| compound | symmetry | system | theory | result |
|---|---|---|---|---|
| CsHBr2 | I4/mcm | - | HSE06+BSE | binding energy of the lowest direct exciton 0.842 eV; refractive index at 589 nm with excitons 1.853 |
| In3 N4 Y1 | Pm-3m | - | DFT (LDA) | volume 13 Å³ per atom |
| CoNiV2Sb4 | P-3m1 | +1.5% biaxial strain in the (0001) plane | DFT (r2SCAN) | lattice constant a 3.810 Å; lattice constant c 11.76 Å; density 7.940 g/cm³; mean distance to the nearest neighbour 2.600 Å; shortest distance from Ni to its first shell of neighbours 2.582 Å; longest distance from Ni to its first shell of neighbours 2.582 Å |
| Co1 Rh5 | P2/m | FM configuration | DFT (LDA) | largest spin moment on one atom 1.609 μB |